Computed values

HSE06 (partly with r²SCAN force constants) + T-matrix and Boltzmann transport gives P on O's site in alpha-Al2O3 (R-3c) (charge -1, no free-carrier scattering, 1e20 defects/cm³) (remark: the same calculation in r2SCAN missed its lab check on dopants that give free carriers) an average phonon-defect scattering rate at 2 THz due to the mass difference only of 0.023 ns⁻¹, an average phonon-defect scattering rate at 3 THz due to the mass difference only of 0.12 ns⁻¹, an average phonon-defect scattering rate at 4 THz due to the mass difference only of 0.43 ns⁻¹, an average phonon-defect scattering rate at 6 THz due to the mass difference only of 3.2 ns⁻¹, an average phonon-defect scattering rate at 8 THz due to the mass difference only of 11 ns⁻¹ and an average phonon-defect scattering rate at 12 THz due to the mass difference only of 26 ns⁻¹.
HSE06-D3//r²SCAN+rVV10 predicts that AlMe2Cl adsorbed on fluorinated wurtzite ZnO(0001), with 5.6 bridging F per nm² (coverage 0.92 × 10¹⁴ cm⁻², molecular state) (remark: not checked against measurements; the slab has an unscreened polarization field; counts from the monomer, though the vapour can be largely dimers; at best metastable, as a reacted form is lower in r2SCAN+rVV10; a bond of the surface opens) has an adsorption energy (negative if bound) of -2.59 eV.